Q: What does r2SCAN give for PtBeZn (Cmcm)?
A: The ρ is 12.23 g/cm³, the atomisation energy per atom is 4.18 eV atom⁻¹ and the electronic DOS g(E_F) is 0.224 per eV per atom.